[PBEsol on r2SCAN+rVV10 geometries] a free-standing (001) film of 6 cation layers cut from antipolar orthorhombic (Pbca) Hf0.5Zr0.5O2, indexed on a 10.0 × 5.2 × 5.1 Å cell, Hf and Zr in alternate planes, at -3% biaxial strain, bare (remark: not checked against measurements; it may have no barrier to the lower form; only metastable): surface formation energy (mean of both faces, relative to the equally strained crystal) = 1.76 J/m2, total energy minus that of the strain-free bulk P21/c structure = 579.4 meV per cation, magnitude of the vacuum potential step across the slab = 0.00 eV
[r2SCAN on r2SCAN+rVV10 geometries] slab model of the antipolar orthorhombic Pbca HfO2 (001) surface (free-standing, 4 cation layers), indices defined for lattice constants 10.0, 5.2, 5.0 Å, nothing adsorbed (remark: not checked against measurements; it may have no barrier to the lower form; only metastable): surface formation energy (mean of both faces) = 1.92 J/m2, ΔE vs. bulk monoclinic (P21/c) = 823.4 meV per cation, magnitude of the vacuum potential step across the slab = 0.00 eV
[one-shot HSE06 on r2SCAN+rVV10 orbitals and geometries] slab model of the antipolar orthorhombic Pbca ZrO2 (001) surface (free-standing, 6 cation layers), 2 O removed from each face of the 53 Å² slab cell with 2 F added for each one, indexed using cell edges of 10.1, 5.3 and 5.1 Å (remark: not checked against measurements): surface formation energy (mean of both faces, relative to the crystal and free HF and H2O at 0 K) = -0.10 J/m2, ΔE vs. bulk m-phase (P21/c) and free HF and H2O at 0 K = 27.1 meV per cation, ΔE_bulk of the parent phase relative to the m-phase (P21/c) = 54.5 meV per cation